Calculated properties

With r2SCAN with half a core hole, we obtain for an O atom (neighbours Ga at 1.83 Å (which has 4 O), Zn at 1.94 Å (4 O), In at 2.10 Å (5 O); 3.05 Å from the defect) at an O vacancy (charge +2; the missing O was bonded to 1 In, 2 Ga and 1 Zn; nearest metals Ga at 2.1 Å, Ga at 2.2 Å, In at 2.7 Å, Ga at 3.0 Å and Zn at 3.1 Å) in amorphous In-Ga-Zn oxide (In:Ga:Zn = 2:1:1) (1 eV broadening, energy scale calibrated to ZnO's measured peak) (remark: not checked against measurements; a learned potential made the glass; includes a lasting rearrangement of the glass) a peak cross-section of the O K-edge absorption (1st of 4 peaks) of 0.92 Mb, a peak cross-section of the O K-edge absorption (2nd of 4 peaks) of 0.90 Mb, a peak cross-section of the O K-edge absorption (3rd of 4 peaks) of 1.16 Mb and a peak cross-section of the O K-edge absorption (4th of 4 peaks) of 0.44 Mb.
Calculations on a P(O) center in rhombohedral YOF with DD-RSH-CAM yield a distance from the P atom to its nearest neighbour, Y (charge -1) of 2.50 Å and a displacement of the P atom from the lattice site (charge -1) of 0.39 Å.
Calculations on In(C7H5O2)(H2O)5²⁺ (aq) (octahedral, singlet, ligand bound by 1 carboxyl O; ligand, in any protonation state: benzoate) with B3LYP-D4/C-PCM with no outer waters yield a bond length from In to the ligand's carboxyl O of 2.117 Å, a shortest bond length from In to water of 2.194 Å and a longest bond length from In to water of 2.221 Å.
With r²SCAN, we obtain for a C(As) center in CuAu-I ordered InGaAs2 (In and Ga in alternate (001) planes (the real alloy is mostly random), charge -1, atom: As with 2 Ga at 2.50 to 2.57 Å and 2 In at 2.62 Å, 4.0 Å from the defect) a Bader charge of As (ground state) of -0.71 e and a change in the Bader charge of As (from the perfect crystal) of -0.02 e.
With CCSD(T)//PBE0-D3(BJ), we obtain for the gas-phase reaction cod → cyclo[CCH2CH2CHCHCH2CH2CH] + H (cod: 1,5-cyclooctadiene) (remark: not checked against measurements) a reaction enthalpy at 298 K of 436.6 kJ/mol.
Calculations on an isolated pair of neutral Mn and Ga atoms (lowest electronic state found, relative to the separate atoms) with scalar-relativistic LDA (remark: not checked against measurements) yield an interaction energy (0.6 Å apart) of 658.4 eV, an interaction energy (0.7 Å apart) of 385.6 eV, an interaction energy (0.8 Å apart) of 237.0 eV, an interaction energy (0.9 Å apart) of 146.5 eV, an interaction energy (1 Å apart) of 90.67 eV and an interaction energy (1.1 Å apart) of 56.83 eV.
With HSE06-D3(BJ)//r2SCAN+rVV10, we obtain for the ligand transfer F* + B(CH3)3 → CH3* + BF(CH3)2, which hands CH3 to a top Hf atom (originally bonded to 6 F) on (100) facet of HfF4 (1.52 nm² surface cell) (remark: r2SCAN+rVV10 missed its lab check on barriers) an activation barrier (from the adsorbed state) of 0.51 eV, a transition-state energy (relative to the separated reactants) of 0.15 eV, a reverse barrier (from the adsorbed products) of 0.21 eV and an overall barrier (largest rise from any state to a later one, desorption included) of 1.00 eV.
Calculations on a single Co adatom on the Ru_0.75Sn_0.25 top layer of Ru(0001) with GGA-PBEsol (remark: the added element's arrangement is assumed) yield a distance to the nearest Ru atom (at its lowest site) of 2.33 Å, a height above the clean surface's outermost atom (at its lowest site) of 1.13 Å, a Bader charge (at its lowest site) of 0.08 e and a magnitude of its Hirshfeld spin moment (at its lowest site) of 1.71 μB.
Calculations on subsurface interstitial H under the Rh(111) surface (1.8 H atoms/nm², most stable site up to 2.15 Å deep) with rev-vdW-DF2 yield a vibrational frequency of H in the fixed host (lowest of three modes) of 614 cm⁻¹, a vibrational frequency of H in the fixed host (middle of three modes) of 948 cm⁻¹ and a vibrational frequency of H in the fixed host (highest of three modes) of 951 cm⁻¹.
Calculations on a free-standing (0001) film of 8 cation layers cut from α (corundum, R-3c) Al2O3 (indexed on a 4.8 × 4.8 × 13.0 Å cell, with 1 × (O added as a peroxide) on each face per 20 Å² cell) with r2SCAN+rVV10 (remark: not checked against measurements) yield a mean bond length in cation layer 1 (counted from the surface, mean of both faces) of 1.811 Å, a mean bond length in cation layer 2 (counted from the surface, mean of both faces) of 1.901 Å, a mean bond length in cation layer 3 (counted from the surface, mean of both faces) of 1.900 Å and a mean bond length in cation layer 4 (counted from the surface, mean of both faces) of 1.898 Å.
Calculations on the reaction SiH3N(CH3)2(g) + SiHCl3(g) → CH3N(CH3)SiH2SiCl3(g) + H2(g) with transition-state theory with Eckart tunneling on ωB97M-V//ωB97X-D3(BJ) (remark: not checked against measurements) yield a log10 of the reaction probability per collision (100 °C, high-pressure limit) of -36.2, a log10 of the reaction probability per collision (200 °C, high-pressure limit) of -29.9, a log10 of the reaction probability per collision (300 °C, high-pressure limit) of -25.8 and a log10 of the reaction probability per collision (400 °C, high-pressure limit) of -22.8.
With HSE06 on r2SCAN+rVV10 geometries, we obtain for Pca2₁ HfO2 with 6.25% Sn on the cation sites (fully relaxed, one Hf30Sn2O64 SQS, lowest unconstrained polarization switching pathway found for 32 f.u.) (remark: not checked against measurements) a switching barrier of 71.2 meV per formula unit.
With PBEsol on r2SCAN+rVV10 geometries, we obtain for (001)-oriented polar orthorhombic Hf0.5Zr0.5O2 (space group Pca2_1) between short-circuited oxygen-terminated RuO2(100) electrodes (8 cation planes thick, ordered alloy, rutile RuO2 strained to fit the film, abrupt single-domain model, polarization counted from cubic fluorite) (remark: the same calculation in r2SCAN+rVV10 missed its lab check; sensitive to spin; includes any change in the interface's bonding) a change in the electron barrier on polarization switching (pointing away from the electrode minus toward it) of 1.46 eV.
Calculations on the gas-phase reaction Al(CH3CH(CH3)O)(N(CH3)2)2 → Al(N(CH3)2)2(CH3CHO) + CH3 with a collision-limit estimate on ωB97M(2)//PBE0-D3(BJ) with Lindemann falloff (remark: not checked against measurements) yield a log10 of an upper bound on the rate constant in s⁻¹ (300 °C, in 100 Pa of N2) of -13.5.
With r2SCAN with HSE06 band edges, we obtain for a Na(Al) center in yttrium aluminum garnet (Y3Al5O12) (Wyckoff 16a site, 6-fold coordinated by O, mean neighbour distance 1.92 Å) (remark: a lower state may be missing; a further charge may be stable) a lowest stable charge of -2 e.
With HSE06+rVV10 on r2SCAN+rVV10 geometries, we obtain for one Mo atom on suspended graphene with a tetravacancy of one C and its three nearest neighbours, mono-H-terminated at all 6 rim atoms (remark: not checked against measurements; may not be converged; leaving the opening costs more) a barrier to pass through the sheet from where it lands of 0.35 eV.
Calculations on gaseous TaCl5(OH2) (name: aquapentachlorotantalum) with binary-encounter-Bethe (BEB) theory on Hartree-Fock orbitals with an ωB97M-V threshold (remark: not checked against measurements; Hartree-Fock's electronic state may differ from DFT's) yield an electron-impact ionization rate coefficient (Maxwellian electrons, kT = 2 eV) of 2.7e-16 m³/s, an electron-impact ionization rate coefficient (Maxwellian electrons, kT = 3 eV) of 2.9e-15 m³/s, an electron-impact ionization rate coefficient (Maxwellian electrons, kT = 5 eV) of 2.3e-14 m³/s and an electron-impact ionization rate coefficient (Maxwellian electrons, kT = 10 eV) of 1.3e-13 m³/s.
With r2SCAN+rVV10 with PBEsol's Born charges and ε∞, we obtain for perovskite KTaO3 ((001) film at -2% biaxial strain, space group P4mm, pseudocubic axes a ≤ b, single domain at 0 K and fixed strain) (remark: this method missed its lab check; the cell is polar, so this may be a frozen ferroelectric's response; the soft mode is very sensitive to the pseudopotentials) a mean static permittivity of 40.9, a static permittivity normal to the film of 30.8, a static permittivity along a of 45.9, a static permittivity along b of 45.9 and a static permittivity along c of 30.8.
With r2SCAN with HSE06 band edges, we obtain for Au on Ga's site in alpha-Ga2O3 in R-3c a highest stable charge of 2 e and a lowest stable charge of -2 e.
With r2SCAN+rVV10//PBE0-D3(BJ), we obtain for the gas-phase reaction BH2Br → BBr + H2 (remark: not checked against measurements) a reaction enthalpy at 298 K of 288.2 kJ/mol.
With r2SCAN-D4//ωB97X-D3(BJ), we obtain for the gas-phase dissociative ionization e⁻ + ZnCl(hmds) → Zn(hmds) + Cl⁺ + 2 e⁻ (hmds: bis(trimethylsilyl)amido) (remark: not checked against measurements) a thermochemical threshold energy at 0 K of 17.63 eV.
With HSE06 on r2SCAN geometries, we obtain for an In atom (neighbours O at 2.13, 2.17, 2.19, 2.20 and 2.26 Å; H at 1.97 Å; nearest metal Zn at 3.14 Å; 1.97 Å from the defect) at an O vacancy holding one H (charge +1; as H on metal; the missing O was bonded to 3 In and 1 Ga; nearest metals In at 2.1 Å, In at 2.2 Å, Ga at 2.3 Å, In at 2.3 Å and Ga at 3.3 Å) in InGaZnO4 in the amorphous phase (remark: such values missed their lab check, which had only other elements; a learned potential made the glass) a quadrupole coupling C_Q of ¹¹⁵In of -115 MHz and a field-gradient asymmetry η of 0.18.
With HSE, we obtain for an Al(N) center in aluminum nitride AlN (charge 0, spin 1, about C3v symmetry, nucleus: Al with 3 N at 1.90 Å and 1 Al at 2.29 Å, 2.29 Å from the atom with the most spin) (remark: the isotropic part lacks core polarization) an isotropic ²⁷Al hyperfine coupling a of -19.3 MHz and an axial ²⁷Al hyperfine coupling b (A∥ = a + 2b) of -0.95 MHz.
Calculations on the reaction of NiCl* with H* forming Ni* and HCl* on Ni(111) with optB88-vdW//rev-vdW-DF2 (remark: the same calculation in rev-vdW-DF2 missed its lab check; probably too high; only an estimate, as no saddle converged; the top lies below the separated reactants or products) yield an activation barrier from the separately adsorbed reactants of 1.62 eV.